Calculated properties

crystal	symmetry	theory	result
Ba2Cu3O4Cl2	I4/mmm	r²SCAN+U	Cu–O nearest-neighbor distance 1.93 Å; Ba–O nearest-neighbor distance 2.76 Å; Ba–Cl nearest-neighbor distance 3.17 Å
LiFeSe₄O₁₀	Pnc2	r²SCAN+U	Se–O nearest-neighbor distance 1.65 Å; Fe–O nearest-neighbor distance 2.01 Å; Li–O nearest-neighbor distance 2.10 Å
NaPaF₆	Fm3̄m	r²SCAN	Pa–F nearest-neighbor distance 2.10 Å; Na–F nearest-neighbor distance 2.28 Å
NaSrYH6	P3	r²SCAN	Y–H nearest-neighbor distance 2.21 Å; Na–H nearest-neighbor distance 2.34 Å; Sr–H nearest-neighbor distance 2.47 Å
Nb7Fe6B8	P6/m	r²SCAN	dNN(B–B) 1.84 Å; Fe–B nearest-neighbor distance 2.18 Å; Nb–B nearest-neighbor distance 2.39 Å
K₂FeNpO₆	Fm3̄m	r²SCAN+U	Np–O nearest-neighbor distance 2.02 Å; Fe–O nearest-neighbor distance 2.03 Å; K–O nearest-neighbor distance 2.86 Å
Nb₃Co₃C	Fd3̄m	r²SCAN	Nb–C nearest-neighbor distance 2.15 Å; dNN(Co–Co) 2.42 Å
Ti₃Mn₂Ga₆	Pmmn	r²SCAN	Mn–Ga nearest-neighbor distance 2.53 Å; dNN(Ga–Ga) 2.55 Å; Ti–Ga nearest-neighbor distance 2.60 Å
Y₆ZnS₅	C2/m	r²SCAN	Y–Zn nearest-neighbor distance 2.78 Å; Y–S nearest-neighbor distance 2.79 Å
CuTa₂Se₆	C2/m	r²SCAN+rVV10	Cu–Se nearest-neighbor distance 2.38 Å; Ta–Se nearest-neighbor distance 2.60 Å
ErAuAl	Pnma	r²SCAN	Au–Al nearest-neighbor distance 2.60 Å; Er–Au nearest-neighbor distance 2.99 Å
In₅S₈	F4̄3m	r²SCAN	In–S nearest-neighbor distance 2.50 Å
Zr₄C₃Sb	P6₃/mmc	r²SCAN	Zr–C nearest-neighbor distance 2.27 Å; Zr–Sb nearest-neighbor distance 3.03 Å
Tl4MnPu3O12	Im-3m	r²SCAN	Pu–O nearest-neighbor distance 1.97 Å; Mn–O nearest-neighbor distance 2.26 Å; Tl–O nearest-neighbor distance 3.00 Å
Pt₃V₂Se₈	Pbam	r²SCAN	Pt–Se nearest-neighbor distance 2.42 Å; V–Se nearest-neighbor distance 2.47 Å
CeCoCl6	P-1	r²SCAN+U+rVV10	Co–Cl nearest-neighbor distance 2.44 Å; Ce–Cl nearest-neighbor distance 2.61 Å
Ba₂(CN₂)BrCl	Cm	r²SCAN+rVV10	C–N nearest-neighbor distance 1.23 Å; Ba–N nearest-neighbor distance 2.77 Å; Ba–Br nearest-neighbor distance 3.19 Å; Ba–Cl nearest-neighbor distance 3.21 Å
bassanite (Ca₂(SO₄)₂·H₂O)	C2	r²SCAN	H–O nearest-neighbor distance 0.96 Å; S–O nearest-neighbor distance 1.47 Å; Ca–O nearest-neighbor distance 2.34 Å
C34H28S2	P-1	r²SCAN+rVV10	C–H nearest-neighbor distance 1.08 Å; dNN(C–C) 1.38 Å; C–S nearest-neighbor distance 1.72 Å
Cs₃K₃PbI₈	R3̄m	r²SCAN+rVV10	Pb–I nearest-neighbor distance 3.26 Å; K–I nearest-neighbor distance 3.50 Å; Cs–I nearest-neighbor distance 3.79 Å
NiTi₂Te₄	C2/m	r²SCAN	Ni–Te nearest-neighbor distance 2.69 Å; Ti–Te nearest-neighbor distance 2.74 Å
MgCr3VS8	R3m	r²SCAN	V–S nearest-neighbor distance 2.23 Å; Mg–S nearest-neighbor distance 2.37 Å; Cr–S nearest-neighbor distance 2.38 Å
VMnGa	P6₃/mmc	r²SCAN	Mn–Ga nearest-neighbor distance 2.48 Å; dNN(V–V) 2.67 Å
Pt4Ag	R-3m	r²SCAN	dNN(Ag–Ag) 2.77 Å; dNN(Pt–Pt) 2.77 Å